Computed values

amorphous InGaZnO4 of low density (5.24 g/cm³), Ga atom (neighbours O at 1.80, 1.84, 1.85 and 1.91 Å; nearest metal In at 3.11 Å; 3.76 Å from the defect) at interstitial H (charge +1; as a hydroxyl; nearest metals Ga at 2.4 Å, Ga at 2.6 Å, In at 2.8 Å, In at 3.1 Å and Zn at 3.3 Å) by HSE06 on r²SCAN geometries (remark: such values missed their lab check; a learned potential made the glass; includes a lasting rearrangement of the glass) => quadrupole coupling C_Q of ⁷¹Ga -15.2 MHz, field-gradient asymmetry η 0.78
Ta2C [P-3m1], nitrogen hopping between interstitial positions by r²SCAN+rVV10 on rescaled r²SCAN geometries (remark: not checked against measurements) => migration barrier for diffusion within the (001) plane (without zero-point energy) 2.60 eV, migration barrier for diffusion within the (001) plane (with zero-point energy from r2SCAN) 2.59 eV
adsorbed SiH2I2 on the silicon-terminated (111) surface of NiSi2 already bearing 1.7 PF3 per square nanometer, lateral cell area: 1.15 nm² by r²SCAN+rVV10//rev-vdW-DF2 (remark: the same calculation in rev-vdW-DF2 missed its lab check on clean surfaces; an adsorbed state may be short-lived) => adsorption energy (negative if bound) -0.58 eV, change in adsorption energy from the clean surface (positive if weaker) -0.04 eV
bare Ru(0001) surface, band of the bend of CH bonded to two C and Ru (mixed with the C-C stretch of CH bonded to two C and Ru; the 2nd highest in wavenumber of 7 such; 2 modes per cell) at the reacting site after the step C5H5* → C5H4* + H* (earlier: Cp is adsorbed alone), A_cell = 1.0 nm² by rev-vdW-DF2 (remark: such values missed their lab check in r2SCAN+rVV10; the product may have lower forms) => harmonic wavenumber (intensity-weighted mean) 1209 cm-1
bare Ag(111), band of the antisymmetric Si-C stretch of CH3 bonded to Si (mixed with the rock of CH3 bonded to Si; one mode per cell) at the reacting site after the step SiMe3(NMe2) → SiMe3* + NMe2*, 1.2 nm² cell by rev-vdW-DF2 (remark: the product may have lower forms) => mean length of the stretching bonds 1.902 Å
WC [P-6m2], WC-type structure, in uniaxial strain normal to (0001), lateral lattice held by PBEsol (remark: not checked against measurements; in r2SCAN an instability sets in before the peak) => ideal strength in uniaxial strain (first peak of the true stress) 110.0 GPa, engineering tensile strain at the peak stress 27 %
amorphous Si3N4 terminated with 4.3 F and 4.3 NH per nm², C atom (bonded to 3 H and Al; one of 2 alike) of intact adsorbed AlMe2Cl, adsorbate coverage of 0.86 per nm² by r²SCAN+rVV10 (remark: one small patch, and a learned potential made the glass; the surface is metastable, as it has a lower form) => shortest bond length C-H 1.09 Å, longest bond length C-H 1.10 Å, bond length C-Al 1.95 Å, height above the adsorbate-free surface's top heavy atom 2.1 Å
amorphous 2:3:1 indium-gallium-zinc oxide, O atom (bonded to 1 In and 2 Ga; 2.80 Å from the defect) at an O vacancy holding two H (charge 0; as two H on metals; the missing O was bonded to 2 In and 1 Ga; nearest metals Ga at 1.8 Å, In at 2.1 Å, In at 2.5 Å, Ga at 3.0 Å and Zn at 3.0 Å) by r2SCAN (remark: not checked against measurements; a learned potential made the glass; with the core hole its sign may differ) => initial-state O 1s binding-energy shift (relative to its element's mean in the defect-free film) 0.86 eV, initial-state O 1s binding-energy shift (relative to the same atom without the defect) 0.35 eV